Calculated properties

* MgSrO₂ [#152]: rigid-ion Morse (force field) Hill shear modulus 21.07 GPa, E_Hill 58.00 GPa, stiffness matrix element C11 118.2 GPa, stiffness matrix element C12 79.53 GPa, stiffness matrix element C13 56.88 GPa, stiffness matrix element C33 95.12 GPa
* Ga₂BN₂P [#44]: AFQMC cohesive energy E_c 4.698 eV/atom
* ZnAgPS₄ [#82]: WC (remark: doubtful) m_e* 2.17 m_e
* ThCr2Si2-type Co₂SrSi₂: mBEEF D(E) averaged from about 0.2 eV below to about 0.2 eV above E_F 0.304 states/eV per atom
* Sr2NiGe [R3m], (11-20) surface, 10.5 Å film: r2SCAN workfunction 2.78 eV
* NaH₃O₂ [#61], neutral vacant hydrogen site (site 3 of 3), 48 atoms per supercell: rVV10 computed largest energy gap near the Fermi level 2.799 eV, computed electronic gap between occupied and empty levels 0.918 eV
* ZnW₂Ti₃ (1 1 0) [#123], film thickness 9.0 Å: HSE06 computed band-gap energy 0.00 eV
* AuPt₃Ca₂Ge₄ [#115], neutral gold interstitial, 30-atom supercell, elemental reference states: LDA (remark: doubtful: it includes the strain energy of another functional's geometry) E_f 1.35 eV
* TiNb₃Hf₂C₆ (1 1 0) [#12], film thickness 9.0 Å: N12 computed band-gap energy 0.00 eV
* ZrPtSe2Te2 [Cm], sheet, 2 layers: rev-vdW-DF2 D(E) averaged from about 0.2 eV below to about 0.2 eV above E_F 0.232 states/eV per atom
* Ni₂Pt, (001) thin film, thickness ~11 Å, Fe replacing the outermost Ni atoms: PBEsol (remark: doubtful) net spin moment 0.99 μB/atom
* CaBe2Ge2-type Pd₂SrSb₂ (1 0 0), film thickness 13.9 Å: HSE06 (remark: doubtful: it includes the strain energy of another functional's geometry) surface energy per unit area 0.70 J m-2
* IrSbTe (0 0 1) [#198], film thickness 12.8 Å: HSE06 average nearest-neighbor distance 2.591 angstrom, slab thickness d between the centres of the outermost atoms 11.18 angstrom, closest atom–atom distance 2.512 angstrom
* ScPt4Al3 [R-3m], (11-20) surface, 6.4 Å film: HSE06 computed band-gap energy 0.00 eV
* Ga₂CuPtCa (1 0 0) [#129], film thickness 8.5 Å: HSE06 workfunction 3.92 eV
* In₂ZnPd₈ [#12]: PET-OMat-S (machine-learned potential) (remark: without LO-TO splitting) maximum zone-center phonon frequency (no LO-TO splitting) 191 cm^-1
* HgCu₂O₄ [#141], neutral vacant mercury site, 28-atom supercell, elemental reference states: HSE06 (remark: doubtful: it includes the strain energy of another functional's geometry) E_f 4.13 eV
* SnTeS4 [Pmn21], Ga substituting for Te, 1 in 4: SevenNet-0+D3(BJ) (machine-learned potential) substitution energy E_sub -1.57 eV
* Cu₃Pt₂ (1 1 0) [#84], film thickness 8.2 Å: r2SCAN+SOC D(E) averaged from about 0.2 eV below to about 0.2 eV above E_F 0.602 states/eV per atom
* Dion–Jacobson layered perovskite Nb₂BiCsO₇, phosphorus substituting for oxygen (site 4 of 4), 1/28 substitution: rSCAN net spin magnetisation per cell 1 Bohr magnetons, maximum local spin moment 0.311 Bohr magnetons
* Ta₂SrNaO₆ [#65], neutral hydrogen in an interstitial position, 30 atoms per supercell: mBEEF D(E) averaged from about 0.4 eV below to about 0.4 eV above E_F 0.159 states/eV per atom
* AlPt₂Sc₃ (1 0 0) [#71], film thickness 3.5 Å: HSE06 D(E) averaged from about 0.2 eV below to about 0.2 eV above E_F 0.476 states/eV per atom
* Pd₃Cr [#69], neutral oxygen in an interstitial position, 32 atoms per supercell: HSEsol D(E) averaged from about 0.4 eV below to about 0.4 eV above E_F 0.618 states/eV per atom, spin polarization around the Fermi energy -13.72 %, net spin magnetisation per cell 1.667 Bohr magnetons, maximum local spin moment 3.611 Bohr magnetons
* Rh₅Zr₄Mg (1 0 1) [#123], film thickness 12.7 Å: SOGGA workfunction 3.52 eV